DFT results

- PtFe2Ge (I-4m2, No. 119): r2SCAN calculated density 11.64 g/cc, atomization energy per atom 4.85 eV atom⁻¹, density of states at the Fermi level 0.369 per eV per atom
- LiTaS3 (C2/m): r2SCAN formation energy per atom -1.22 eV atom⁻¹
- KTl (R32): r2SCAN formation energy per atom -0.13 eV atom⁻¹ [measured: KTl (Cmce): formation enthalpy = -13.5 kcal/mol (298 K)]
- caesium hydroxide (Cmc21, No. 36): r2SCAN+rVV10 volume per atom 17.8 Å3/atom
- calcium heptafluorotantalate (Imma, No. 74): r2SCAN formation energy per atom -3.71 eV atom⁻¹
- Fe4ZrMg (F-43m, No. 216): r2SCAN calculated density 6.49 g/cc, energy relative to competing phases 71 meV atom⁻¹, atomization energy per atom 4.38 eV atom⁻¹, density of states at the Fermi level 1.10 per eV per atom
- Ga4Be5B6S20 (I-4, No. 82): HSEsol computed minimum vertical gap between the valence and conduction bands 3.57 eV, calculated density 3.07 g/cc, energy relative to competing phases 9 meV atom⁻¹
- AgLi2Ge (R-3m, No. 166): r2SCAN formation energy per atom -0.32 eV atom⁻¹
- Ag2RuSbO6 (Pm): r2SCAN highest magnetic moment on any atom 1.40 μ_B, saturation magnetization 0.13 T, energy gain of the FM state over the most stable alternative spin configuration -48 meV per magnetic atom
- NbTbKRbO5 (P4/nmm, No. 129): r2SCAN (remark: 4f levels left out) computed band-gap energy 4.01 eV
- Pb2InO3Br (P2221): r2SCAN+rVV10 net magnetization 0.00 μB per atom
- ZrLaTlS6 (Pmmm, No. 47): HSE06 computed band-gap energy 1.21 eV
- Be2Ru2Ca (I4/mmm, No. 139): r2SCAN volume per atom 15.1 Å3/atom
- RuAlO4 (P21/c, No. 14): r2SCAN calculated density 5.43 g/cc, energy relative to competing phases 7 meV atom⁻¹, atomization energy per atom 5.53 eV atom⁻¹
- Fe7Ge4O16 (P2/m, No. 10): r2SCAN+U calculated density 5.32 g/cc, energy relative to competing phases 26 meV atom⁻¹
- calcite-type aluminium orthoborate: HSE06 net magnetization 0.00 μB per atom